First-principles data

We ran r²SCAN on HSE06 geometries on a complex of N on the O site and an Al atom occupying a Si lattice site in N2 O1 Si2 [Cmc21, #36] (charge 0, spin 1, about C1 symmetry, nucleus: N with 3 Si at 1.70 to 1.73 Å, 2.71 Å from the atom with the most spin) and found that its ¹⁴N quadrupole coupling constant e²qQ/h is -1.76 MHz and its net unpaired spin inside the atomic Voronoi polyhedron is 0.065 electrons.